Task: estimate the DFT-r2SCAN result for the (11-20) face of rhombohedral ordered AlP0.4As0.4Sb0.2 (R3m) (6.0 Å thick film).
Answer: theoretical minimum vertical band gap 0.365 eV

Task: estimate the vdW-DF3-opt2 result for hexagonal Y2RhSi3 (P63/mmc).
Answer: density of states within about 0.4 eV of the Fermi energy 0.326 states/eV per atom

Q: What does DFT-PBEsol give for Br substituting for F in LiSrCuF6 (P312) (1 in 18)?
A: The net magnetic moment of the simulation cell (spin only) is 6 μ_B and the largest on-site spin moment is 1.124 μ_B.

Task: estimate the DFT-r2SCAN result for a neutral Cu vacancy in Cs2RbK2CuSb2 (R-3m) (32-atom cell).
Answer: average outward displacement of the defect's nearest neighbors 0.002 Å and maximum atomic displacement in the host lattice 0.055 Å

Q: What does r2SCAN+rVV10 give for the (010) surface of MgTi4N5 (Immm) (4.2 Å film)?
A: The density of states within about 0.2 eV of the Fermi energy is 0.298 states/eV per atom.

Task: estimate the DFT-PBEsol result for triclinic CuMnGaS3 (P1).
Answer: a-axis lattice constant 3.713 Å, b 5.368 Å and cell length c 6.520 Å

Q: What does DFT-PBEsol give for a (100) thin film of Ti2Pd2Ag (thickness ≈ 15 Å, indices referred to the ordered cell, Cu substituted for the outermost Pd)?
A: The ⟨d_NN⟩ is 2.630 Å, the vertical distance between the top and bottom atoms is 13.20 Å and the distance from a substituent to the closest unsubstituted atom of the slab is 2.582 Å.

Q: What does DFT-PBEsol give for Cd substituting for Al in Mo5RuAgAl (Pmm2) (1 in 4)?
A: The density of states within about 0.4 eV of the Fermi energy is 0.631 states/eV per atom.

Task: estimate the DFT-r2SCAN result for VCrFe10Pd4 (Cmmm) (remark: doubtful: it includes the strain energy of another functional's geometry).
Answer: E_mix (ref. CrFe5Pd2 and VFe5Pd2, both I4/mmm) -5.489 meV per atom

Q: What does DFT-r2SCAN give for the Nb_{V} defect in orthorhombic Ti3VN4 (Cmmm) (substituted fraction x = 1/4)?
A: The density of states within about 0.4 eV of the Fermi energy is 0.460 states/eV per atom.

Q: What does DFT-r2SCAN give for the (010) face of monoclinic ordered Sc0.25In0.5Ga0.25N (C2/m) (6.4 Å thick film)?
A: The surface energy σ is 1.86 J m-2.

Q: What does SOGGA give for the (110) face of cubic PtCu2Al (F-43m) (8.4 Å thick film) (remark: doubtful)?
A: The density of states within about 0.2 eV of the Fermi energy is 0.300 states/eV per atom.